First-principles data

β-Al1.5In0.25Ga0.25O3/β-Al0.5In0.25Ga1.25O3, strained to β-Al1.25In0.25Ga0.5O3 (−201) by a dielectric-dependent hybrid+SOC → electron barrier from the first layer into the second -0.747 eV, calculated first layer's gap 6.329 eV, calculated second layer's gap 5.242 eV
Pm-3m ScPt(110) on P21/c La2Si2O7(011) by r2SCAN+rVV10 → shortest distance across 2.11 Å, interface dipole 3.25 eV
R-3m PtCoO2(01-12) on R3m RbIO3(11-20) by r2SCAN+rVV10 → shortest distance across 1.89 Å, interface dipole 1.27 eV
PdSn on GaAs(001) by r2SCAN with HSE06 band edges (remark: this method failed its lab check) → electron barrier 0.73 eV, hole barrier 0.49 eV
cubic HfO2(110)/cubic InAs(110) heterointerface by r2SCAN+rVV10 with HSE06 band edges → valence offset (film less substrate) -2.71 eV, conduction offset (film less substrate) 2.43 eV
largely disordered PbTi on an amorphous HfO2 substrate, interfacial oxygen 2 nm⁻² by r2SCAN meta-GGA (remark: a learned potential made the glass; this method failed its lab check) → effective work function 3.734 eV
largely disordered Sc3Ru on an amorphous Al2O3 substrate by r2SCAN meta-GGA (remark: a learned potential made the glass) → work function of the parted electrode 3.034 eV, unrelaxed work of separation 4.358 J/m²
V3Si on AlGaN2(000-1) by r2SCAN meta-GGA → interface energy 0.79 J/m²
R-3m KPrO2(10-14) on P2/c Lu2WO6(001) by r2SCAN+rVV10 with HSE06 band edges (remark: 4f levels left out) → valence offset (film less substrate) 0.67 eV, conduction offset (film less substrate) 0.95 eV
Rh3Se8 on β-Ga2O3(-201) by r2SCAN meta-GGA → interface energy 1.39 J/m²
orthorhombic Sr2Nb2O7(010)/cubic Ge(110) heterointerface by r2SCAN+rVV10 with HSE06 band edges → valence offset (film less substrate) -3.97 eV, conduction offset (film less substrate) -0.59 eV
cubic La2O3(110)/trigonal MgBr2(0001) heterointerface by r2SCAN+rVV10 with HSE06 band edges → valence offset (film less substrate) 2.69 eV, conduction offset (film less substrate) 2.14 eV
GaP(001) contacted by YPt2 by r2SCAN meta-GGA → interface energy 0.53 J/m²
cubic NbRh3(100) on tetragonal ZnGa2Se4(100) by r2SCAN+rVV10 → shortest distance across 2.38 Å, interface dipole -1.22 eV
WSSe/PtSTe van der Waals heterostructure by r2SCAN+rVV10 → binding energy 15.99 meV/Å², spacing 3.742 Å, interface dipole -0.003 eV
baddeleyite-type ZrO2(−111) covered by Os(0001) by r2SCAN+rVV10 with HSE06 band edges → electron barrier 2.05 eV
cubic SrTl(110) on cubic BeTe(110) by r2SCAN+rVV10 → shortest distance across 3.19 Å, interface dipole -1.00 eV
cubic Mo(110)/SnSe(010) (Cmcm) interface by r2SCAN+rVV10 with HSE06 band edges (remark: this method failed a lab check: a barrier's change between two metals on one substrate) → electron barrier 0.45 eV, hole barrier 0.04 eV
Si(001) contacted by Zr2Si by r2SCAN with HSE06 band edges (remark: this method failed its lab check) → electron barrier 0.38 eV, hole barrier 0.74 eV
NbCr2 on InAlP2(110) by r2SCAN meta-GGA → interface energy 0.33 J/m²
InSe/GaSe van der Waals heterostructure by HSE06 with r2SCAN's spin-orbit shift → calculated lower sheet's gap 2.983 eV, calculated upper sheet's gap 2.388 eV
corundum-type Al2O3(0001) covered by Mo(110) by r2SCAN+rVV10 with HSE06 band edges → electron barrier 4.59 eV
amorphous Zr0.6Zn0.4O1.6–4H-SiC interface by r2SCAN with hybrid band edges (remark: a learned potential made the glass) → hole barrier 1.809 eV
In0.875Al0.125As0.625P0.375/InP, strained to InP (001) by HSE06+SOC → electron barrier from the first layer into the second 0.125 eV, hole barrier from the first layer into the second 0.297 eV, calculated first layer's gap 0.963 eV, calculated second layer's gap 1.384 eV
3C-SiC(001) contacted by ZrRuSi by r2SCAN meta-GGA → interface energy 2.14 J/m²
Hf2Si on Ge(110) by r2SCAN meta-GGA → interface energy 0.63 J/m²
S-terminated Ti2SC(0001) covered by Cu(001) by r2SCAN+rVV10 → work of separation 2.08 J/m², work of adhesion (at most twice the metal's surface energy) 2.08 J/m², contact angle 88 degrees, spacing 1.99 Å
amorphous Be0.8Ti0.2O1.2–InGaAs2 interface by r2SCAN with hybrid band edges (remark: a learned potential made the glass; this method failed its lab check) → electron barrier 2.353 eV, hole barrier 3.252 eV
Ge_Si at the TiSi(001)/Si(111) interface, 0.49×10¹⁴ cm⁻² by r2SCAN meta-GGA (remark: the contact is strongly strained; an idealized interface; this method failed its lab check) → segregation energy (from the interior of Si) -0.09 eV, segregation energy (from the interior of TiSi) -0.31 eV
Li as an interstitial at the interface of Si0.5Ge0.5 on Si(110), 1.19×10¹⁴ per cm² by r2SCAN meta-GGA (remark: the alloy is an ordered stand-in) → energy relative to the main interface site (as an interstitial, in the interior of Si) 0.08 eV, energy relative to the main interface site (as an interstitial, in the interface) 0.00 eV, energy relative to the main interface site (as an interstitial, in the interior of Si0.5Ge0.5) -0.01 eV
cubic HfN(100) on monoclinic ZrMo2O8(001) by r2SCAN+rVV10 (remark: this method failed a lab check: work of separation) → work of separation 2.76 J/m²
cubic HoS(100) on tetragonal Ca3BN3(110) by r2SCAN+rVV10 → shortest distance across 2.20 Å, interface dipole 0.82 eV